Simulation summary

ZrHfCN (No. 109) | r²SCAN | phonon-limited in-plane resistivity ρ$_{ab}$ at 300 K 11.22 uOhm cm | phonon-limited resistivity along the c axis at 300 K 18.21 uOhm cm | total EPC strength λ 0.421 | electronic mean free path at T = 300 K 9.877 nm
Sn$_{2}$PdCo (No. 164), with the lattice vectors of CoCuSn$_{2}$ | GGA-PBEsol | phonon-limited in-plane resistivity ρ$_{ab}$ at 300 K 6.078 uOhm cm | phonon-limited resistivity along the c axis at 300 K 19.95 uOhm cm | total EPC strength λ 0.260 | electronic mean free path at T = 300 K 11.80 nm
Cu$_{2}$Ni$_{3}$La (No. 191) | r²SCAN | phonon-limited in-plane resistivity ρ$_{ab}$ at 300 K 24.31 uOhm cm | phonon-limited resistivity along the c axis at 300 K 11.69 uOhm cm | total EPC strength λ 0.218 | electronic mean free path at T = 300 K 8.595 nm
Ag$_{2}$RuSc$_{3}$ (No. 123) | r²SCAN | phonon-limited in-plane resistivity ρ$_{ab}$ at 300 K 17.34 uOhm cm | phonon-limited resistivity along the c axis at 300 K 11.63 uOhm cm | total EPC strength λ 0.296 | electronic mean free path at T = 300 K 8.181 nm
MgCa$_{2}$Ba (No. 123) | r²SCAN | phonon-limited in-plane resistivity ρ$_{ab}$ at 300 K 37.37 uOhm cm | phonon-limited resistivity along the c axis at 300 K 42.91 uOhm cm | total EPC strength λ 0.449 | electronic mean free path at T = 300 K 6.018 nm
Ga$_{2}$Ir$_{2}$YMg (No. 164) | r²SCAN | phonon-limited in-plane resistivity ρ$_{ab}$ at 300 K 15.74 uOhm cm | phonon-limited resistivity along the c axis at 300 K 85.45 uOhm cm | total EPC strength λ 0.281 | electronic mean free path at T = 300 K 11.97 nm
Cu$_{4}$W (No. 139) | r²SCAN | phonon-limited in-plane resistivity ρ$_{ab}$ at 300 K 6.411 uOhm cm | phonon-limited resistivity along the c axis at 300 K 16.06 uOhm cm | total EPC strength λ 0.269 | electronic mean free path at T = 300 K 14.54 nm
SrMgTaPt2 (I-4m2) | r²SCAN | phonon-limited in-plane resistivity ρ$_{ab}$ at 300 K 148.5 uOhm cm | phonon-limited resistivity along the c axis at 300 K 201.9 uOhm cm | total EPC strength λ 1.192 | electronic mean free path at T = 300 K 1.629 nm
TiAg (No. 187) | r²SCAN | phonon-limited in-plane resistivity ρ$_{ab}$ at 300 K 52.41 uOhm cm | phonon-limited resistivity along the c axis at 300 K 206.8 uOhm cm | total EPC strength λ 0.562 | electronic mean free path at T = 300 K 3.405 nm
Ga$_{2}$ZnPdCa (No. 119) | r²SCAN | phonon-limited in-plane resistivity ρ$_{ab}$ at 300 K 18.77 uOhm cm | phonon-limited resistivity along the c axis at 300 K 18.62 uOhm cm | total EPC strength λ 0.613 | electronic mean free path at T = 300 K 5.781 nm
InLu$_{2}$ (No. 194) | GGA-PBEsol | phonon-limited in-plane resistivity ρ$_{ab}$ at 300 K 105.3 uOhm cm | phonon-limited resistivity along the c axis at 300 K 44.94 uOhm cm | total EPC strength λ 0.594 | electronic mean free path at T = 300 K 2.372 nm
Pt5InP (P4/mmm), on the lattice of Pt5AlP | GGA-PBEsol | phonon-limited in-plane resistivity ρ$_{ab}$ at 300 K 15.32 uOhm cm | phonon-limited resistivity along the c axis at 300 K 10.25 uOhm cm | total EPC strength λ 0.133 | electronic mean free path at T = 300 K 29.34 nm
SrAlSi (P4/nmm) | GGA-PBEsol | phonon-limited in-plane resistivity ρ$_{ab}$ at 300 K 24.32 uOhm cm | phonon-limited resistivity along the c axis at 300 K 59.83 uOhm cm | total EPC strength λ 0.496 | electronic mean free path at T = 300 K 4.947 nm
PtCuScMg (No. 99) | r²SCAN | phonon-limited in-plane resistivity ρ$_{ab}$ at 300 K 14.92 uOhm cm | phonon-limited resistivity along the c axis at 300 K 14.06 uOhm cm | total EPC strength λ 0.425 | electronic mean free path at T = 300 K 7.001 nm
Co$_{3}$LuB$_{2}$ (No. 191) | GGA-PBEsol | phonon-limited in-plane resistivity ρ$_{ab}$ at 300 K 60.78 uOhm cm | phonon-limited resistivity along the c axis at 300 K 5.462 uOhm cm | total EPC strength λ 0.274 | electronic mean free path at T = 300 K 8.215 nm
WTaN$_{2}$ (No. 174) | GGA-PBEsol (remark: doubtful) | phonon-limited in-plane resistivity ρ$_{ab}$ at 300 K 145.8 uOhm cm | phonon-limited resistivity along the c axis at 300 K 57.02 uOhm cm | total EPC strength λ 1.488 | electronic mean free path at T = 300 K 1.379 nm
MoRuSi (I4mm) | r²SCAN | phonon-limited in-plane resistivity ρ$_{ab}$ at 300 K 30.19 uOhm cm | phonon-limited resistivity along the c axis at 300 K 60.63 uOhm cm | total EPC strength λ 0.990 | electronic mean free path at T = 300 K 4.282 nm
Al$_{4}$Ag$_{2}$MoNb (No. 115) | r²SCAN | phonon-limited in-plane resistivity ρ$_{ab}$ at 300 K 53.09 uOhm cm | phonon-limited resistivity along the c axis at 300 K 52.42 uOhm cm | total EPC strength λ 0.725 | electronic mean free path at T = 300 K 3.609 nm
D022-type trinickel aluminide | GGA-PBEsol | phonon-limited in-plane resistivity ρ$_{ab}$ at 300 K 16.81 uOhm cm | phonon-limited resistivity along the c axis at 300 K 9.787 uOhm cm | total EPC strength λ 0.177 | electronic mean free path at T = 300 K 7.369 nm [experimental value: Ni3Al (L1_2, Pm-3m): resistivity = 32.59 μΩ cm, resistivity = 32.59 μΩ cm (300 K, smoothed values)]
ordered Hf$_{2}$In$_{0.5}$Al$_{0.5}$ (No. 187) | r²SCAN | phonon-limited in-plane resistivity ρ$_{ab}$ at 300 K 85.00 uOhm cm | phonon-limited resistivity along the c axis at 300 K 37.56 uOhm cm | total EPC strength λ 0.662 | electronic mean free path at T = 300 K 2.377 nm
Co2TiSi2 (I4/mmm), on the lattice of Co2HfSi2 | GGA-PBEsol | phonon-limited in-plane resistivity ρ$_{ab}$ at 300 K 30.18 uOhm cm | phonon-limited resistivity along the c axis at 300 K 12.79 uOhm cm | total EPC strength λ 0.284 | electronic mean free path at T = 300 K 5.903 nm
Ca3Al4Ga2 (P-62m) | r²SCAN | phonon-limited in-plane resistivity ρ$_{ab}$ at 300 K 37.87 uOhm cm | phonon-limited resistivity along the c axis at 300 K 23.84 uOhm cm | total EPC strength λ 0.317 | electronic mean free path at T = 300 K 9.058 nm
Al$_{4}$Ga$_{2}$CuLa (No. 123), with the lattice vectors of LaAuGa$_{2}$Al$_{4}$ | GGA-PBEsol | phonon-limited in-plane resistivity ρ$_{ab}$ at 300 K 21.45 uOhm cm | phonon-limited resistivity along the c axis at 300 K 32.01 uOhm cm | total EPC strength λ 0.319 | electronic mean free path at T = 300 K 10.11 nm
Zr3In2Zn (P4/mmm) | r²SCAN | phonon-limited in-plane resistivity ρ$_{ab}$ at 300 K 23.00 uOhm cm | phonon-limited resistivity along the c axis at 300 K 111.6 uOhm cm | total EPC strength λ 0.375 | electronic mean free path at T = 300 K 6.703 nm
AlAg$_{2}$ (No. 189) | GGA-PBEsol | phonon-limited in-plane resistivity ρ$_{ab}$ at 300 K 5.557 uOhm cm | phonon-limited resistivity along the c axis at 300 K 10.03 uOhm cm | total EPC strength λ 0.256 | electronic mean free path at T = 300 K 20.47 nm [experimental value: AlAg2 (P63/mmc): resistivity = 29.7 μΩ cm (298 K)]
SrC$_{6}$ (No. 166) | r²SCAN | phonon-limited in-plane resistivity ρ$_{ab}$ at 300 K 10.81 uOhm cm | phonon-limited resistivity along the c axis at 300 K 43.89 uOhm cm | total EPC strength λ 0.651 | electronic mean free path at T = 300 K 9.611 nm
GaHfSc$_{2}$ (No. 123) | r²SCAN | phonon-limited in-plane resistivity ρ$_{ab}$ at 300 K 37.20 uOhm cm | phonon-limited resistivity along the c axis at 300 K 86.12 uOhm cm | total EPC strength λ 0.536 | electronic mean free path at T = 300 K 3.076 nm
GaTi$_{4}$Ge (No. 123), with the lattice vectors of V$_{4}$GaGe | r²SCAN | phonon-limited in-plane resistivity ρ$_{ab}$ at 300 K 46.89 uOhm cm | phonon-limited resistivity along the c axis at 300 K 40.34 uOhm cm | total EPC strength λ 0.367 | electronic mean free path at T = 300 K 4.169 nm
Al$_{3}$IrCa (No. 107) | r²SCAN | phonon-limited in-plane resistivity ρ$_{ab}$ at 300 K 20.24 uOhm cm | phonon-limited resistivity along the c axis at 300 K 26.55 uOhm cm | total EPC strength λ 0.628 | electronic mean free path at T = 300 K 5.545 nm
BaCuAlSi2 (I-4m2) | r²SCAN | phonon-limited in-plane resistivity ρ$_{ab}$ at 300 K 40.33 uOhm cm | phonon-limited resistivity along the c axis at 300 K 64.59 uOhm cm | total EPC strength λ 0.406 | electronic mean free path at T = 300 K 7.274 nm
Sn$_{2}$Ir$_{2}$Ag (No. 164) | r²SCAN | phonon-limited in-plane resistivity ρ$_{ab}$ at 300 K 11.32 uOhm cm | phonon-limited resistivity along the c axis at 300 K 26.35 uOhm cm | total EPC strength λ 0.435 | electronic mean free path at T = 300 K 8.696 nm
Sn$_{2}$Sc$_{6}$N (No. 164) | r²SCAN | phonon-limited in-plane resistivity ρ$_{ab}$ at 300 K 77.86 uOhm cm | phonon-limited resistivity along the c axis at 300 K 103.2 uOhm cm | total EPC strength λ 0.476 | electronic mean free path at T = 300 K 2.268 nm